First-principles data

Within r²SCAN + T-matrix and Boltzmann transport, a vanadium substitutional on In in rhombohedral indium gallium zinc oxide (R3m, no. 160) (ordered structure, charge state +2, phonon-carrier scattering neglected, directionally averaged) (remark: this method missed its lab check on dopants that give free carriers; the defect's scattering is probably a little low; the change in the bonds probably reaches beyond the atoms calculated; the real, disordered material conducts heat much less well) is found to have a threshold defect concentration (10% decrease in lattice thermal conductivity κ_lat, 300 K) of 2.6e+19 per cm³ and a threshold defect concentration (50% decrease in lattice thermal conductivity κ_lat, 300 K) of 5.3e+20 per cm³.

Within ωB97M-V//ωB97X-D3(BJ), the gas-phase dissociation TaPhF4⁺ → TaF4 + Ph⁺ (remark: not checked against measurements) is found to have an E_diss at 0 K of 2.34 eV.

The reaction InH2* + F* → In vacancy + InH2F(g) at a top In atom (originally bonded to 6 F) on (011̄2) facet of InF₃ (surface unit cell of 1.17 nm²) was studied in rev-vdW-DF2//r²SCAN+rVV10 (remark: not checked against measurements; a state may be metastable), where its energy to desorb the etch product equals 2.99 eV.

An O atom (bonded to 2 Ge at 1.81 to 1.84 Å and 1 Al at 2.07 Å; at the interface) in a stack of Al₂O₃ on (001) germanium was studied in HSE06 ΔSCF (remark: atoms' shifts narrowly missed their lab check; one small model of the interface), where its ΔBE(O 1s) vs. the amorphous Al₂O₃ interior mean equals 0.06 eV.

Within r2SCAN, oxygen vacancy with incorporated nitrogen near the interface between amorphous Al₂O₃ and the amorphous InGaZnO₄ beneath it (distance from interface 1 into the amorphous Al₂O₃: 1.2 Å) (remark: one site in one model; includes a wider rearrangement of the stack; not checked against measurements) is found to have an energy required to remove the N atom to a free neutral atom at fixed defect charge +1 of 2.67 eV and an energy required to remove the N atom to a free neutral atom at fixed defect charge 0 of 4.54 eV.

Within LAK on r²SCAN geometries, an In atom (bonded to 6 O; 3.52 Å from the defect) at an O vacancy holding two H (charge 0; as two H on metals; the missing O was bonded to 3 In; nearest metals In at 2.0 Å, In at 2.1 Å, In at 2.3 Å, In at 2.8 Å and In at 3.3 Å) in amorphous oxide of In and Zn in the atomic ratio 5:1 (remark: such values missed their lab check, which had only other elements; a learned potential made the glass; the sign means little, as η is near 1) is found to have a ¹¹⁵In nuclear quadrupole coupling constant (C_Q) of -198 MHz.

ring scission on Cu(111) (*cyclo[CH₂CHCHCHCHCH] → *CH₂CHCHCHCHCH) was studied in harmonic transition-state theory on r²SCAN+rVV10//rev-vdW-DF2 (remark: the same calculation in rev-vdW-DF2 missed its lab check on barriers), where its log10(k_1/s⁻¹), forward step, T = 200 °C equals -4.0, its log10(k_1/s⁻¹), forward step, T = 300 °C equals -1.0, its log10(k_1/s⁻¹), forward step, T = 400 °C equals 1.1 and its log10(k_rev/s⁻¹) at 300 °C equals 3.6.

Within ωB97M-V//PBE0-D3(BJ), the gas-phase reaction AuMe3(PMe3) + NH3 → AuMe2(NH2)(PMe3) + CH4 (remark: not checked against measurements; the barrier from the reactants' complex may be much higher) is found to have a ΔH^‡ at 298 K for one step, referenced to isolated reactants of 169.7 kJ/mol, a one-step Gibbs activation energy at 298 K and 1 bar with respect to the free reactants of 213 kJ/mol, a one-step Gibbs activation energy at 500 K and 1 bar with respect to the free reactants of 243 kJ/mol and a one-step Gibbs activation energy at 700 K and 1 bar with respect to the free reactants of 271 kJ/mol.